{"formula": "Cl-terminated Si(100)-(2×1) (one Cl per dimer atom)", "case": "surface Cl atom (bonded to Hf of the adsorbate; 2.4 Å above the adsorbate-free surface's top heavy atom) beside reacted Hf(OMe)4 (turned into C4H12Cl2HfO4 (with Cl2 from the slab, on Si)), adsorbed at an areal density of 0.85/nm²", "xc": "r²SCAN on r²SCAN+rVV10 geometries", "remark": "other products may be lower", "Bader effective charge of chlorine in the ground state [e]": -0.66, "net Bader charge of the core-ionized chlorine atom, core-hole charge included [e]": 0.08}
{"formula": "β-Si3N4(0001) with 6.0 NH2 and 6.0 NH per nm²", "case": "Cl atom (in Cl4W; bonded to W; one of 4 alike) of the adsorbed product of the step N-H* + WCl5 → N-WCl4* + HCl, coverage 0.67 per nm²", "xc": "r²SCAN on r²SCAN+rVV10 geometries", "remark": "the product may have lower forms", "Bader effective charge of chlorine in the ground state [e]": -0.60, "net Bader charge of the core-ionized chlorine atom, core-hole charge included [e]": 0.06, "change in adsorbate Bader electron population from the ground state to the core-hole state (overestimates electron transfer)": 0.21, "spread of initial-state Cl 2p3/2 binding-energy shifts over like sites (maximum minus minimum) [eV]": 0.11}
{"formula": "hydroxylated α-Al2O3(0001) (15.3 bridging OH/nm²)", "case": "Cl atom (in Cl5Si2; bonded to Si; accepting an H bond from O; Cl-Si 2.10 Å; one of 2 alike) of the adsorbed product of the step O-H* + Si2Cl6 → O-Si(SiCl3)Cl2* + HCl (SiCl3 = trichlorosilyl), adsorbed at an areal density of 0.73/nm²", "xc": "r²SCAN on r²SCAN+rVV10 geometries", "remark": "the product may have lower forms", "Bader effective charge of chlorine in the ground state [e]": -0.75, "net Bader charge of the core-ionized chlorine atom, core-hole charge included [e]": -0.01, "change in adsorbate Bader electron population from the ground state to the core-hole state (overestimates electron transfer)": 0.11}
{"formula": "a-InGaZnO4 (6.9 OH/nm²)", "case": "Cl atom (in Cl2HOZr; bonded to Zr; accepting an H bond from O; one of 2 alike) of the adsorbed product of the step O-ZrCl3* + H2O → O-ZrCl2(OH)* + HCl (earlier: ZrCl4 binds at O-H and loses Cl as HCl), adsorbed at an areal density of 0.86/nm²", "xc": "r²SCAN on r²SCAN+rVV10 geometries", "remark": "one small patch, and a learned potential made the glass; the surface is metastable, as it has a lower form; the product may have lower forms", "Bader effective charge of chlorine in the ground state [e]": -0.70, "net Bader charge of the core-ionized chlorine atom, core-hole charge included [e]": 0.04, "change in adsorbate Bader electron population from the ground state to the core-hole state (overestimates electron transfer)": 0.20, "spread of initial-state Cl 2p3/2 binding-energy shifts over like sites (maximum minus minimum) [eV]": 0.09}
{"formula": "bare wurtzite ZnO(10-10)", "case": "Cl atom (in Cl3Hf; bonded to Hf, and to Zn of the surface; one of 2 alike) of the adsorbed product of the step HfCl4 → HfCl3* + Cl*, coverage 0.75 per nm²", "xc": "r²SCAN on r²SCAN+rVV10 geometries", "remark": "the product may have lower forms", "Bader effective charge of chlorine in the ground state [e]": -0.64, "net Bader charge of the core-ionized chlorine atom, core-hole charge included [e]": 0.06, "change in adsorbate Bader electron population from the ground state to the core-hole state (overestimates electron transfer)": 0.27}
{"formula": "uncovered (0001) face of ruthenium", "case": "Cl atom (bonded to H, and to Ru of the surface) of intact adsorbed HCl, adsorbed at an areal density of 0.99/nm²", "xc": "r²SCAN on r²SCAN+rVV10 geometries", "remark": "at best metastable, as a reacted form is lower", "Bader effective charge of chlorine in the ground state [e]": -0.33, "net Bader charge of the core-ionized chlorine atom, core-hole charge included [e]": 0.07, "change in adsorbate Bader electron population from the ground state to the core-hole state (overestimates electron transfer)": 0.62}
{"formula": "clean NiSi(010) (Pnma setting, b the shortest axis)", "case": "Cl atom (bonded to B, and to Si of the surface) of intact adsorbed BCl3, adsorbed at an areal density of 0.89/nm²", "xc": "r²SCAN on r²SCAN+rVV10 geometries", "remark": "the thin slab distorts; the surface is metastable, as it has a lower form; at best metastable, as a reacted form is lower", "Bader effective charge of chlorine in the ground state [e]": -0.69, "net Bader charge of the core-ionized chlorine atom, core-hole charge included [e]": -0.08, "change in adsorbate Bader electron population from the ground state to the core-hole state (overestimates electron transfer)": 0.49}
{"formula": "hydroxylated monoclinic ZrO2(-111) surface (4.5 bridging OH/nm²)", "case": "Cl atom (in ClF; bonded to F, and to 2 O of the surface) of reacted ClF3 (split into ClF (on O) and 2 × F (on Zr)), adsorbed at an areal density of 0.75/nm²", "xc": "r²SCAN on r²SCAN+rVV10 geometries", "remark": "other products may be lower", "Bader effective charge of chlorine in the ground state [e]": 1.04}
{"formula": "bare Ge(100), with buckled dimers (p(2×2))", "case": "Cl atom (in ClH2Si; bonded to Si) of reacted SiH2Cl2 (split into ClH2Si (on Ge) and Cl (on Ge)), coverage 0.78 per nm²", "xc": "r²SCAN on r²SCAN+rVV10 geometries", "remark": "other products may be lower", "Bader effective charge of chlorine in the ground state [e]": -0.78, "net Bader charge of the core-ionized chlorine atom, core-hole charge included [e]": -0.02, "change in adsorbate Bader electron population from the ground state to the core-hole state (overestimates electron transfer)": 0.36}
{"formula": "bare (110) face of InP", "case": "Cl atom (in ClMoO2; bonded to Mo) of the adsorbed product of the step MoO2Cl2 → MoO2Cl* + Cl*, adsorbed at an areal density of 0.68/nm²", "xc": "r²SCAN on r²SCAN+rVV10 geometries", "remark": "the product may have lower forms; less sure, as electrons probably drifted into a level that the hole pulls down", "net Bader charge of the core-ionized chlorine atom, core-hole charge included [e]": 0.12, "change in adsorbate Bader electron population from the ground state to the core-hole state (overestimates electron transfer)": 0.53}
{"formula": "bare Si0.5Ge0.5(100), with buckled dimers (p(2×2))", "case": "Cl atom (in ClMoO2; bonded to Mo) of reacted MoO2Cl2 (split into ClMoO2 (on Ge and Si) and Cl (on Si)), coverage 0.82 per nm²", "xc": "r²SCAN on r²SCAN+rVV10 geometries", "remark": "one random arrangement of the alloy; other products may be lower", "Bader effective charge of chlorine in the ground state [e]": -0.47}
{"formula": "monoclinic HfO2(-111) hydroxylated to 2.3 bridged and 2.3 terminal OH groups/nm²", "case": "Cl atom (bonded to Zr, and to 2 Hf of the surface) of intact adsorbed ZrCl4, adsorbed at an areal density of 0.76/nm²", "xc": "r²SCAN on r²SCAN+rVV10 geometries", "remark": "at best metastable, as a reacted form is lower; a bond of the surface opens", "Bader effective charge of chlorine in the ground state [e]": -0.70, "net Bader charge of the core-ionized chlorine atom, core-hole charge included [e]": 0.00, "change in adsorbate Bader electron population from the ground state to the core-hole state (overestimates electron transfer)": 0.21}
{"formula": "AlN(10-10) with 1 ML of NH2 on Al and 1 ML of H on N (1 ML = one per top-layer atom of that element)", "case": "Cl atom (bonded to Hf; one of 4 alike) of intact adsorbed HfCl4, adsorbed at an areal density of 1.08/nm²", "xc": "r²SCAN on r²SCAN+rVV10 geometries", "Bader effective charge of chlorine in the ground state [e]": -0.63, "net Bader charge of the core-ionized chlorine atom, core-hole charge included [e]": 0.09, "change in adsorbate Bader electron population from the ground state to the core-hole state (overestimates electron transfer)": 0.15, "spread of initial-state Cl 2p3/2 binding-energy shifts over like sites (maximum minus minimum) [eV]": 0.41}
{"formula": "bare (110) face of RuAl", "case": "Cl atom (bonded to Al and 2 Ru of the surface) of reacted MoOCl4 (split into Cl3MoO (on Al and Ru) and Cl (on Al and Ru)), adsorbed at an areal density of 1.00/nm²", "xc": "r²SCAN on r²SCAN+rVV10 geometries", "remark": "other products may be lower", "Bader effective charge of chlorine in the ground state [e]": -0.62, "net Bader charge of the core-ionized chlorine atom, core-hole charge included [e]": -0.10, "change in adsorbate Bader electron population from the ground state to the core-hole state (overestimates electron transfer)": 0.57}
{"formula": "(101)-oriented α-cristobalite SiO2 with a single-silanol surface concentration of 4.9 × 10¹⁴ cm⁻²", "case": "Cl atom (bonded to Sn; 1.4 Å above the adsorbate-free surface's top heavy atom; one of 3 alike) of intact adsorbed SnCl4, adsorbed at an areal density of 0.61/nm²", "xc": "r²SCAN on r²SCAN+rVV10 geometries", "Bader effective charge of chlorine in the ground state [e]": -0.54, "net Bader charge of the core-ionized chlorine atom, core-hole charge included [e]": 0.11, "change in adsorbate Bader electron population from the ground state to the core-hole state (overestimates electron transfer)": 0.09, "spread of initial-state Cl 2p3/2 binding-energy shifts over like sites (maximum minus minimum) [eV]": 0.21}
{"formula": "pristine (001) facet of C54-type TiSi2", "case": "Cl atom (bonded to Si; one of 2 alike) of intact adsorbed SiCl4, adsorbed at an areal density of 0.64/nm²", "xc": "r²SCAN on r²SCAN+rVV10 geometries", "remark": "the thin slab distorts; the surface is metastable, as it has a lower form; at best metastable, as a reacted form is lower; a charge-transfer final state, so the main line may lie higher", "net Bader charge of the core-ionized chlorine atom, core-hole charge included [e]": -0.13, "change in adsorbate Bader electron population from the ground state to the core-hole state (overestimates electron transfer)": 0.90}
{"formula": "hexagonal tantalum nitride", "sg": "P-62m", "case": "chlorine at an interstitial site, alternative low-energy site, Cl kicks out a host N atom and occupies its site, coordinated by 5 Ta and 6 N, 0.16 Å from the nearest ideal N position, with host N displaced off-lattice", "xc": "r2SCAN meta-GGA", "QTAIM atomic charge q(Cl) [e]": -0.90, "Cl Bader volume [Å^3]": 13.6}
{"formula": "Ir(111)-(2×2) with 0.25 ML of O in fcc sites", "case": "Cl atom (in Cl5W; bonded to W; Cl-W 2.32 Å) of reacted WCl6 (split into Cl5W (on Ir and O) and Cl (on Ir)), adsorbed at an areal density of 0.98/nm²", "xc": "r²SCAN on r²SCAN+rVV10 geometries", "remark": "other products may be lower", "Bader effective charge of chlorine in the ground state [e]": -0.49, "net Bader charge of the core-ionized chlorine atom, core-hole charge included [e]": 0.05, "change in adsorbate Bader electron population from the ground state to the core-hole state (overestimates electron transfer)": 0.89}
{"formula": "Mo(110), with half a layer of O in threefold hollows (2×1)", "case": "Cl atom (in C3H7Cl2Si; bonded to Si; one of 2 alike) of reacted Si(nPr)Cl3 (split into C3H7Cl2Si (on O) and Cl (on Mo)), coverage 0.89 per nm²", "xc": "r²SCAN on r²SCAN+rVV10 geometries", "remark": "other products may be lower", "Bader effective charge of chlorine in the ground state [e]": -0.75, "net Bader charge of the core-ionized chlorine atom, core-hole charge included [e]": -0.02, "change in adsorbate Bader electron population from the ground state to the core-hole state (overestimates electron transfer)": 0.35}
{"formula": "β-gallium(III) oxide", "case": "carbon–chlorine defect pair (C(O)–Cl(O)), charge +1, on the O site with 3 Ga at 1.84 to 1.94 Å, atom: Cl with 3 Ga at 2.27 to 2.42 Å and 5 O at 2.84 to 2.92 Å, part of the defect", "xc": "r2SCAN meta-GGA", "ground-state partial charge on chlorine from Bader analysis [e]": -0.64}
{"formula": "MgO(111) (hydroxylated, bridging OH: 13.1 nm⁻²)", "case": "Cl atom (no bond to the surface; accepting 3 H bonds from O) of reacted HCl (split into Cl (with no bond to the surface) and H (on O)), adsorbed at an areal density of 1.09/nm²", "xc": "r²SCAN on r²SCAN+rVV10 geometries", "remark": "other products may be lower", "Bader effective charge of chlorine in the ground state [e]": -0.77, "net Bader charge of the core-ionized chlorine atom, core-hole charge included [e]": 0.05, "change in adsorbate Bader electron population from the ground state to the core-hole state (overestimates electron transfer)": 0.18}
{"formula": "uncovered (111) face of CoSi2 with a terminal silicon–cobalt–silicon trilayer", "case": "Cl atom (bonded to Si and Co of the surface) of reacted TaCl5 (split into Cl3Ta (on Co and Si), Cl (on Si) and Cl (on Co and Si)), adsorbed at an areal density of 0.91/nm²", "xc": "r²SCAN on r²SCAN+rVV10 geometries", "remark": "other products may be lower", "Bader effective charge of chlorine in the ground state [e]": -0.66, "net Bader charge of the core-ionized chlorine atom, core-hole charge included [e]": -0.09, "change in adsorbate Bader electron population from the ground state to the core-hole state (overestimates electron transfer)": 0.50}
{"formula": "bare (100) face of TiN", "case": "Cl atom (bonded to Ti of the surface) of the adsorbed product of the step SiMe3Cl → SiMe3* + Cl*, adsorbed at an areal density of 0.86/nm²", "xc": "r²SCAN on r²SCAN+rVV10 geometries", "remark": "the product may have lower forms", "Bader effective charge of chlorine in the ground state [e]": -0.73, "net Bader charge of the core-ionized chlorine atom, core-hole charge included [e]": -0.03, "change in adsorbate Bader electron population from the ground state to the core-hole state (overestimates electron transfer)": 0.35}
{"formula": "uncovered (111) face of aluminum", "case": "Cl atom (bonded to Al of the surface) of the adsorbed product of the step MoCl5 → MoCl4* + Cl*, adsorbed at an areal density of 0.91/nm²", "xc": "r²SCAN on r²SCAN+rVV10 geometries", "remark": "the product may have lower forms", "Bader effective charge of chlorine in the ground state [e]": -0.81, "net Bader charge of the core-ionized chlorine atom, core-hole charge included [e]": -0.09, "change in adsorbate Bader electron population from the ground state to the core-hole state (overestimates electron transfer)": 0.41}